First-principles data

1. CaBi2O4 (space group Fd-3m): AM05 mean atomic volume 17.4 Å^3/atom